Simulation summary

optB88-vdW//rev-vdW-DF2 predicts that Rh(PF$_3$)$_2$* dissociation into Rh(PF$_3$)* and PF$_3$* on Rh(111) (remark: the same calculation in rev-vdW-DF2 missed its lab check; an earlier saddle may be higher) has an activation energy from the adsorbed reactant of 0.05 eV. r2SCAN+rVV10 predicts that vacancy-compensated antipolar Pbca-Hf$_{0.5}$Zr$_{0.5}$O$_2$ (6.25 cation% La, 3.12 cation% Ti, 1.56% of O sites vacant) (fully relaxed, single Zr$_{15}$Hf$_{14}$La$_2$TiO$_{63}$ SQS) has an effective CN of Ti of 6.3, a mean bond length at Ti sites of 2.037 angstrom, an effective CN of O of 3.3 and a mean bond length at O sites of 2.138 angstrom. HSE06 predicts that a W dopant on a Ga site (WGa) in zinc-blende gallium monophosphide [F-43m] (lowest-energy configuration for each charge state) (remark: not checked against measurements) has a formation energy relative to the unstrained crystal at -1.5% hydrostatic volume strain, charge -1, Fermi energy at the valence band edge of 10 meV, a formation energy relative to the unstrained crystal at +1.5% hydrostatic volume strain, charge -1, Fermi energy at the valence band edge of -10 meV, a change in defect formation energy at -2% biaxial strain in the (001) plane, most favorable orientation, charge state -1, Fermi level at the VBM of -73 meV, a change in defect formation energy at +2% biaxial strain in the (001) plane, most favorable orientation, charge state -1, Fermi level at the VBM of -158 meV, a change in defect formation energy at -1% strain under uniaxial stress along [110] for charge state -1, most favorable orientation, Fermi level at the VBM of -58 meV and a change in defect formation energy at +1% strain under uniaxial stress along [110] for charge state -1, most favorable orientation, Fermi level at the VBM of -39 meV. transition-state theory with Eckart tunneling on ωB97M-V//ωB97X-D3(BJ) gives the gas-phase reaction RuO4 + Si(OOH)(OSiH3)3 → RuO3(OOSi(OSiH3)3)(OH) (second reactant: a molecular model of a hydroperoxide; surface modeled: silica) (remark: not checked against measurements) a log10 of the fraction of collisions leading to reaction at 100 °C (high-pressure limit) of -20.1, a log10 of the fraction of collisions leading to reaction at 200 °C (high-pressure limit) of -17.2, a log10 of the fraction of collisions leading to reaction at 300 °C (high-pressure limit) of -15.3 and a log10 of the fraction of collisions leading to reaction at 400 °C (high-pressure limit) of -14.0. harmonic transition-state theory on RPBE//rev-vdW-DF2 gives the reaction SiI3OCH3* → SiI2OCH3* + I* on Si-terminated TaSi2(10-12) (remark: the surface itself rearranges) a log10 of the reverse rate coefficient in s⁻¹ per surface site at 300 °C, for unit coverages of the reacting species of 0.4. r2SCAN+rVV10 predicts that the reaction H* + H* → H2(g) (recombinative desorption) with one atom from each of two neighbouring top atoms that aren't dimerised (SiH-H and SiH-H) on H-passivated Si(001)-(2×1) with −3.0% biaxial in-plane strain (cell cross-section 2.22 nm² parallel to the surface) has a R(H-H) in the transition-state geometry, new bond of 0.87 angstrom, a R(Si-H) in the transition-state geometry, shorter of the two bonds broken of 1.79 angstrom, a transition-state interatomic distance of the Si–H bond broken in the reaction, larger of two values of 2.25 angstrom and a lower bound on the imaginary frequency of the transition state of 999 1/cm. r2SCAN with HSE06 band edges predicts that a Cl dopant on a N site (ClN) in c-boron nitride (remark: a charge may not be stable) has a lowest stable defect charge state of -2 e. HSE06 on r2SCAN+rVV10 geometries predicts that a free-standing (100) film of 3 cation layers cut from monoclinic (P21/c) Hf0.5Zr0.5O2 (Hf and Zr in alternate planes, bare) (remark: not checked against measurements; it may have no barrier to the lower form; only metastable) has a surface energy σ (mean of both faces) of 2.07 J m-2, a total energy relative to the bulk m-phase (P21/c) of 1181.0 meV per cation and an absolute vacuum-level difference between the two surfaces of 1.21 eV.